Simulation summary

crystal, space group, case, theory, theoretical bandgap [eV]
C₂CdN₂Se₂, P2₁/c, -, DD-RSH-CAM, 4.7
MnB₂GeO₆, R3̄, magnetic ordering: ferromagnetic, r²SCAN+rVV10, 3.1
AgAlGeS₄, I4̄, -1% uniaxial deformation along [001], DFT-HSE06, 3.3
Mn₂PdAuSb₂, P4̄m2, -, PBEsol+DMFT, 0.0
SrCa₂Te₃, C2/c, -, DFT-HSE06, 2.4
MnRu₄Pb₃, I4/mmm, -, HISS, 0.0
Rb₂AgBiF₆, Fm3̄m, -, rSCAN, 2.9
AuCu₅, P6̄2m, -, MS2, 0.0